DFT results

compound	space group	case	functional	remark	result
electron-impact cracking of VOBr$_{2}$ gas to VBr$_{2}$⁺ + O + 2e⁻	-	-	ωB97M-V//ωB97X-D3(BJ)	not checked against measurements; unsure, as CCSD(T) disagrees	thermochemical threshold at 0 K 14.46 eV
p-OSG (SiCOH) with 2 CH3 per 3 Si (cell composition Si$_{27}$C$_{18}$O$_{45}$H$_{54}$)	-	reaction Si-O + HBr → Si-Br + H-O of one molecule with one Si-O bond, at one 1.63 Å bond picked for a low product, with the attacked Si bonded to 3 O and 1 C, and the leaving O to 2 Si at an angle of 151° to the bond	r²SCAN+rVV10	this method missed its lab check on reaction energies; the glass is a bond-switching model	energy of the product minus that of the free molecule plus the empty glass -0.18 eV
gas-phase dissociative electron attachment e⁻ + acnac → CH3CCHC(O)CH3⁻ + NMe	-	parent molecule: the neutral radical of the 4-methylamino-3-penten-2-onato ligand	r²SCAN-D4//ωB97X-D3(BJ)	not checked against measurements	thermochemical threshold at 0 K 2.59 eV
corundum (aluminum oxide)	-	Zn substituting for Al neighboring a H interstitial, charge 0	r²SCAN	-	atoms-in-molecules (AIM) charge of one oxygen atom 1.5 Å from the defect's center -1.54 e; atoms-in-molecules (AIM) charge of one oxygen atom 1.6 Å from the defect's center -1.58 e; atoms-in-molecules (AIM) charge of one oxygen atom 2.1 Å from the defect's center -1.58 e; atoms-in-molecules (AIM) charge of one oxygen atom 2.2 Å from the defect's center -1.64 e; atoms-in-molecules (AIM) charge of one aluminum atom 2.5 Å from the defect's center 2.52 e; atoms-in-molecules (AIM) charge of one oxygen atom 2.5 Å from the defect's center -1.63 e
β-Si$_{3}$N$_{4}$(0001) functionalized with NH$_{2}$ at 6.0/nm² and NH at 6.0/nm²	-	band of the bend of CH bonded to two C and Hf (mixed with the C-C stretch of CH bonded to two C and Hf; the highest in wavenumber of 5 such; one mode per cell) at the reacting site after the step N-H* + Hf(MeCp)2Me(OMe) → N-Hf(MeCp)2(OMe)* + CH4, 1.5 nm² cell	rev-vdW-DF2	not checked against measurements; the product may have lower forms	I$_{IR}$ per cell (E ⊥ surface) 0.6 km/mol
an isolated pair of neutral Cu and W atoms	-	lowest electronic state found, classical scattering by the repulsive part of the potential, by centre-of-mass energy	scalar-relativistic LDA	not checked against measurements	diffusion cross-section Q⁽¹⁾ at E = 100 eV 4.12 Å²; diffusion cross-section Q⁽¹⁾ at E = 300 eV 2.70 Å²; diffusion cross-section Q⁽¹⁾ at E = 1000 eV 1.58 Å²; diffusion cross-section Q⁽¹⁾ at E = 3000 eV 0.893 Å²
bare (111) face of Pt	-	one impact of a neutral 4 eV Xe atom, incident at 45° from the normal, on a line that passes 0.97 Å from Pt at the top and 1.34 Å from Pt at the top, slab at 0 K, depths below the host's highest atom, negative above it	r²SCAN molecular dynamics	one trajectory, not a mean	r(projectile–nearest atom) at t = 1.3 fs 4.43 angstrom; r(projectile–nearest atom) at t = 27.2 fs 3.90 angstrom; r(projectile–nearest atom) at t = 53.6 fs 3.39 angstrom; r(projectile–nearest atom) at t = 80.1 fs 2.93 angstrom; r(projectile–nearest atom) at t = 107.2 fs 2.57 angstrom; r(projectile–nearest atom) at t = 136.8 fs 2.50 angstrom
dissociative ionization of gaseous Hf(NCO) to Hf + NCO⁺ + 2 e⁻ by electron impact	-	-	B2GP-PLYP-D3(BJ)//ωB97X-D3(BJ)	not checked against measurements; an atom's spin-orbit lowering may be too small	thermochemical threshold at 0 K 17.13 eV
amorphous In-Ga oxide (In:Ga = 1:1)	-	In atom (neighbours O at 2.05, 2.05, 2.08 and 2.25 Å; nearest metal Ga at 3.03 Å; 1.97 Å from the defect) with the most spin in its sphere at an O vacancy (charge +1; the missing O was bonded to 3 In; nearest metals In at 2.0 Å, In at 2.0 Å, In at 2.4 Å, Ga at 3.2 Å and In at 3.5 Å)	HSE06 on r²SCAN geometries	a learned potential made the glass; this form is never the stable one in HSE06	s-orbital spin population in the atom's PAW sphere 0.073 electrons; spin-up minus spin-down p occupancy of the atom's PAW sphere 0.051 electrons; atomic d spin population ρ$_{d}$ within the PAW radius 0.013 electrons
the gas-phase ligand exchange MoO2(acac)2 + Si2H6 → MoH(O)2(acac) + CH3C(O)CHC(CH3)OSiH2SiH3	-	acac: acetylacetonate	r²SCAN-D4//ωB97X-D3(BJ)	not checked against measurements; part of the path wasn't followed, so the barrier may be higher	activation enthalpy ΔH‡ at 298 K for the singlet pathway from isolated reactants 132.2 kJ/mol
gas-phase ligand-exchange reaction TiI4 + SiH(CH3)3 → TiHI3 + SiI(CH3)3	-	-	ωB97X-D3(BJ)	-	activation entropy at 298 K and 1 bar relative to the separated reactants on the singlet surface -166.6 J/(mol K); ZPE contribution to ΔH‡ relative to the separated reactants on the singlet surface 2.9 kJ/mol
NiScB$_{4}$	Pbam, no. 55	r2SCAN structure, axes c < a < b	GGA-PBEsol	-	Fermi velocity averaged over the Fermi surface 3.66 ×10⁵ m/s
substitutional Sb at a lattice site 2.3 Å below the stepped Mo(321) surface	-	-	rev-vdW-DF2	-	z(Sb) − z(top atoms of clean surface) -2.32 angstrom; distance of Sb from the ideal lattice position 0.03 angstrom; shortest d(Sb–Mo) 2.74 angstrom; Bader charge of the antimony atom -0.20 e; greatest distance moved by a host atom 0.28 angstrom
diamond cubic silicon	-	substitutional Au neighboring substitutional Te, net spin 2 μB at charge +1 and 1 μB at charge 0	HISS	the spin is unsure; such values missed their lab check	emission bandwidth at 0 K for electron capture by a center of charge +1 0.11 eV; PL band width W(0 K) for hole capture by the 0 state 0.12 eV
the gas-phase reaction HfCl4 + HF → HfFCl3 + HCl	-	-	r²SCAN-D4//PBE0-D3(BJ)	-	heat of reaction at 298 K (ΔH, negative if exothermic) -25.3 kJ/mol
CH$_{2}$CCHC adsorbed on CoSi(100) exposing both Co and Si atoms	-	-	rev-vdW-DF2	-	adsorbate net charge from Bader charge analysis -1.81 e; work function shift on adsorption at 1 adsorbate per 1.17 nm² -0.21 eV; highest adsorbate normal-mode frequency (harmonic approximation) 3081 cm-1
amorphous SiO2 with 4.1 OH per nm²	-	etch step (*O)2SiF2 + H2O(g) + H2O(g) → (*O)SiF2(OH) + *OH + H2O(g) (H2O breaking the Si-O back bond, with a second H2O as the proton's relay; once the site has reacted with 1 HF), at the Si that starts bonded to F at 1.57, F at 1.58, O at 1.60 and O at 1.61 Å, whose 1.61 Å bond breaks, 1.45 nm² cell	transition-state theory on HSE06-D3(BJ)//r²SCAN+rVV10 with a ωB97M-V cluster correction	r2SCAN+rVV10 missed its lab check on barriers; one patch of a glass that a learned potential made; one site of one small amorphous model; the surface is metastable, as it has a lower form	log10 of the forward rate constant (s⁻¹) at 25 °C, starting from the adsorbed reactant -5.4; log10 of the forward rate constant (s⁻¹) at 250 °C, starting from the adsorbed reactant 1.4; log10 of the forward rate constant (s⁻¹) at 600 °C, starting from the adsorbed reactant 4.9
Y on the Hf sublattice at the 180° domain boundary on (100) in polar orthorhombic HfO$_{2}$ (Pca2_1, No. 29)	-	with the tetragonal pattern kept and the polar layers in register, charge -1, defect at (0.5, 0, 0.5) of the non-polar parent's cell, one defect per 51 Å² of wall, wall moving with oxygen staying in its cation tetrahedron	LDA on r²SCAN+rVV10 geometries	not checked against measurements; depends on the cell's width	barrier to domain-wall motion in the defect-free reference, same wall area 0.316 eV
an O vacancy near the interface of amorphous Al2O3 on amorphous In3GaZn2O8	-	2.0 Å into the amorphous Al2O3 from interface 1, at a site bonded to 2 Al + 1 In	HSE	one site in one model; one charge is only metastable; a nearby site is lower; a lower state of another sort isn't counted; includes a wider rearrangement of the stack; not converged with the cell's size; a lower structure may be missing; this method missed its lab check; includes rebonding	Franck–Condon (vertical) transition level from charge +1 to +2, above E$_{v}$ of a-In$_{3}$GaZn$_{2}$O$_{8}$ 0.47 eV; Franck-Condon relaxation energy in charge state +2 after the vertical transition from +1 2.78 eV; mass-weighted structural difference between the equilibrium geometries in charge states +2 and +1 43.5 amu^½ Å
zinc-doped InAs (F-43m) with a dopant concentration of 5.6×10²⁰ atoms/cm³ (3.12% of the indium replaced)	-	periodic array of neutral dopants, at the undoped r2SCAN+rVV10 lattice, no spin-orbit coupling	r²SCAN	the same calculation in HSE06 missed its lab check	calculated doping-induced change in the separation of the host-like conduction and valence band edges 0.005 eV
W(110) bearing 3.5 terrace F per nm²	-	etch step *WOF3 + *F → WOF4(g) (the W is an adatom, and takes F from the terrace), 1.13 nm² cell	r²SCAN+rVV10	not checked against measurements; a higher saddle may lie on the way	forward activation energy 0.95 eV; backward barrier from an intermediate 0.24 eV; overall activation barrier including product desorption (maximum energy increase from any state to a subsequent one) 4.26 eV
a Si vacancy near the interface of HfO2 on Si(001)	-	3.1 Å into the Si from interface 1, the upper (001) face of Si against HfO2, at a site bonded to 4 Si, Fermi level at the VBM of Si, against Si	HSE	one site in one model; includes a wider rearrangement of the stack; not converged with the cell's size; not checked against measurements	E$_{form}$(q = +2) 1.89 eV
single Ru adatom on Cu(1 ML, pseudomorphic)/Rh(111)	-	-	GGA-PBEsol	functionals disagree on its spin; the added element's arrangement is assumed	shortest interatomic distance to Cu at the top of the lowest hopping barrier 2.32 angstrom; Δz from the clean surface's topmost atom, at the saddle point of the hop with the lowest activation energy 1.61 angstrom; q$_{Bader}$ at the saddle point of the easiest hop -0.02 e; unsigned Hirshfeld spin moment of the adatom in the transition state for the easiest hop 2.14 μ_B
formation of the O⁺ fragment ion from gaseous LaOCl⁺ by neutral loss of LaCl	-	-	ωB97M-V//ωB97X-D3(BJ)	not checked against measurements; a ground state's spin is unsure; spin-contaminated	ΔE of dissociation at 0 K 12.53 eV
NbN	Fm-3m	in tension along [110], other stresses relaxed	GGA-PBEsol	in r2SCAN the structure is unstable, or nearly so, even before it's strained	σ$_{true}$ at 7.5% tensile strain 14.4 GPa; σ$_{true}$ at 7.8% tensile strain 14.0 GPa; σ$_{true}$ at 8.1% tensile strain 13.5 GPa; σ$_{true}$ at 8.8% tensile strain 12.5 GPa; σ$_{true}$ at 10% tensile strain 12.4 GPa
interstitial H near the interface of SiO2 on the polar faces of 4H-SiC (model 3)	-	5.0 Å into the 4H-SiC from interface 1, the Si face, (0001), of 4H-SiC against SiO2, bonded to 1 C + 1 Si at charge +1, bonded to 4 Si at charge -1	HISS	one site in one model; its depth differs with its charge; the same calculation in HSE06 missed its lab check	thermodynamic transition level ε(+1/-1) relative to the 4H-SiC valence band maximum 2.20 eV
one Ag atom on free-standing monolayer 1H-MoS2 with Nb in place of one Mo	-	at the transition state for passing through	r²SCAN+rVV10	-	magnitude of z relative to the sheet midplane 0.00 angstrom; Ag Bader charge 0.14 e; Hirshfeld spin population of Ag, N↑ − N↓ 0.00 μ_B; total spin magnetic moment 0 μ_B; shortest Ag–S interatomic distance 2.36 angstrom; shortest Ag–Mo interatomic distance 2.44 angstrom
substitutional Cl on the O site in amorphous In-Ga-O (In:Ga = 2:1)	-	at an O site originally bonded to Ga at 1.85 Å, In at 2.17 Å, In at 2.18 Å, Ga at 2.23 Å, Fermi level at the conduction band minimum, against ½Cl2 and ½O2	HSE	a learned potential made the glass; not checked against measurements; one site in one model	E$_{form}$, charge state +1 1.95 eV; E$_{form}$, charge state -1 3.70 eV
amorphous InGaZnO$_{4}$	-	O atom (bonded to 1 In, 1 Ga and 1 Zn; 2.48 Å from the defect) at interstitial H (charge +1; as a hydroxyl; nearest metals Zn at 2.2 Å, Zn at 2.4 Å, Zn at 2.7 Å, In at 2.7 Å and In at 2.9 Å)	HSE06 on r²SCAN geometries	such values missed their lab check; a learned potential made the glass	C_Q (e²qQ/h) of ¹⁷O 4.95 MHz
F⁻ production by DEA to gas-phase SiF$_{3}$(OH) with SiF$_{2}$(OH) as the neutral fragment	-	-	CCSD(T)//ωB97X-D3(BJ)	not checked against measurements	thermochemical threshold at 0 K 3.76 eV
Cu$_{4}$CsSe$_{3}$	P4/mmm, no. 123	r2SCAN structure	GGA-PBEsol	-	a-axis ρ₀λ figure of merit in the constant-mean-free-path approximation 24.2 ×10⁻¹⁶ Ω m²; product of bulk resistivity and electron mean free path for current along c, with constant mean free path 138 ×10⁻¹⁶ Ω m²; resistivity times electron mean free path (same λ for all states, from the directional mean of the conductivity) 33.3 ×10⁻¹⁶ Ω m²
gas-phase dissociative ionization e⁻ + Rh(MeCp) → Rh + MeCp⁺ + 2 e⁻	-	-	CCSD(T)//ωB97X-D3(BJ)	not checked against measurements; a ground state's spin is unsure; an atom's spin-orbit lowering may be too small	thermochemical threshold at 0 K 11.33 eV